When a •N≡Ga3 dangling bond with the N replaced by Se, near the interface of Al$_{2}$SiO$_{5}$ on GaN(0001) (1.2 Å into the GaN from its (000$\bar{1}$) nitrogen-face interface with Al$_{2}$SiO$_{5}$ (interface 2)) is calculated with HISS (remark: one site in one model; includes a wider rearrangement of the stack; not checked against measurements), the passivation reaction energy (negative if exothermic) exchanging atoms with trigonal Se and N2 molecules (Fermi level at mid-gap of GaN) is -1.39 eV.